Simulation summary

PbBi2HfO6 (R3), on the lattice of CaBi2HfO6 by PBEsol -> shear modulus (Hill average) 20.18 GPa, Young's modulus (Hill average) 56.59 GPa, elastic constant C11 210.6 GPa, elastic constant C12 187.6 GPa, elastic constant C13 84.25 GPa
CoNiAg intermetallic (P3m1) by EAM (force field) -> shear modulus (Hill average) 42.82 GPa, Young's modulus (Hill average) 116.2 GPa, elastic constant C11 205.2 GPa, elastic constant C12 104.5 GPa, elastic constant C13 92.68 GPa, elastic constant C33 228.2 GPa
SrRuTeO<sub>6</sub> (P312) by N12 -> shear modulus (Hill average) 46.29 GPa, Young's modulus (Hill average) 120.7 GPa, elastic constant C11 223.8 GPa, elastic constant C12 114.7 GPa, elastic constant C13 55.86 GPa, elastic constant C33 109.2 GPa
BaCoGa<sub>6</sub> intermetallic (P4/mmm) by SevenNet-0 (machine-learned potential) -> shear modulus (Hill average) 18.94 GPa, Young's modulus (Hill average) 51.65 GPa, elastic constant C11 87.40 GPa, elastic constant C12 44.92 GPa, elastic constant C13 51.57 GPa, elastic constant C33 99.28 GPa
Sr<sub>2</sub>CoGe (strontium cobalt germanide) (R3m) by PBEsol (remark: doubtful: differences from other cells or methods may come from unequal k-meshes, smearings or other settings) -> shear modulus (Hill average) 9.49 GPa, Young's modulus (Hill average) 25.50 GPa, elastic constant C11 64.16 GPa, elastic constant C12 32.24 GPa, elastic constant C13 8.23 GPa, elastic constant C33 37.36 GPa
GaAl4B3Sb8 (Cm) by SevenNet-0 (machine-learned potential) -> shear modulus (Hill average) 17.36 GPa, Young's modulus (Hill average) 47.32 GPa, Poisson's ratio (Hill average) 0.363, Vickers hardness (empirical estimate) 2.622 GPa, longitudinal speed of sound in a polycrystal 4.032 km/s, transverse speed of sound in a polycrystal 1.872 km/s
ordered ScRh<sub>2</sub>Sn<sub>0.5</sub>Ge<sub>0.5</sub> (P4/nmm) by PBEsol -> shear modulus (Hill average) 77.47 GPa, Young's modulus (Hill average) 203.6 GPa, elastic constant C11 261.8 GPa, elastic constant C12 136.8 GPa, elastic constant C13 149.6 GPa, elastic constant C33 244.7 GPa
Sc4SeS2 (R-3m) by SevenNet-0 (machine-learned potential) -> shear modulus (Hill average) 23.32 GPa, Young's modulus (Hill average) 61.67 GPa, elastic constant C11 82.74 GPa, elastic constant C12 33.96 GPa, elastic constant C13 49.28 GPa, elastic constant C33 98.97 GPa
U<sub>2</sub>CoPtPb intermetallic (Pmc2<sub>1</sub>) by PET-OMat-S (machine-learned potential) -> shear modulus (Hill average) 27.36 GPa, Young's modulus (Hill average) 75.54 GPa, Poisson's ratio (Hill average) 0.381, longitudinal speed of sound in a polycrystal 3.080 km/s, transverse speed of sound in a polycrystal 1.352 km/s, elastic Debye temperature 165.3 K
TaPd (Pm-3m) by EAM (force field) (remark: doubtful: the cell is unstable against strain in DFT) -> shear modulus (Hill average) 43.31 GPa, Young's modulus (Hill average) 121.6 GPa, Poisson's ratio (Hill average) 0.404
CaBiS<sub>2</sub>Br (C2/m) by MACE-MPA-0 (machine-learned potential) -> shear modulus (Hill average) 16.13 GPa, Young's modulus (Hill average) 40.85 GPa, Poisson's ratio (Hill average) 0.266, longitudinal speed of sound in a polycrystal 3.308 km/s, transverse speed of sound in a polycrystal 1.867 km/s, elastic Debye temperature 203.1 K
Pb<sub>2</sub>Y<sub>2</sub>ZnW<sub>2</sub>O<sub>12</sub> (R-3) by MACE-MPA-0+D3(BJ) (machine-learned potential) -> shear modulus (Hill average) 51.10 GPa, Young's modulus (Hill average) 135.1 GPa, elastic constant C11 225.8 GPa, elastic constant C12 131.4 GPa, elastic constant C13 77.05 GPa, elastic constant C33 156.1 GPa
BeAg2GeO4 (I-4, no. 82) by SevenNet-0 (machine-learned potential) -> shear modulus (Hill average) 27.38 GPa, Young's modulus (Hill average) 75.87 GPa, elastic constant C11 161.4 GPa, elastic constant C12 96.63 GPa, elastic constant C13 93.41 GPa, elastic constant C33 120.6 GPa
In<sub>6</sub>C<sub>3</sub>N<sub>2</sub> (R-3m) by MACE-MPA-0 (machine-learned potential) -> shear modulus (Hill average) 36.21 GPa, Young's modulus (Hill average) 95.93 GPa, elastic constant C11 162.5 GPa, elastic constant C12 74.61 GPa, elastic constant C13 56.70 GPa, elastic constant C33 129.5 GPa
CoPtCuAl6 (P4mm) by MACE-MPA-0 (machine-learned potential) -> shear modulus (Hill average) 53.14 GPa, Young's modulus (Hill average) 139.0 GPa, elastic constant C11 220.5 GPa, elastic constant C12 45.64 GPa, elastic constant C13 79.57 GPa, elastic constant C33 242.3 GPa
Sr4Au4AsPBi2 (P3m1) by PET-MAD-S 1.6 (machine-learned potential) -> shear modulus (Hill average) 24.90 GPa, Young's modulus (Hill average) 64.11 GPa, elastic constant C11 103.5 GPa, elastic constant C12 53.71 GPa, elastic constant C13 26.80 GPa, elastic constant C33 59.89 GPa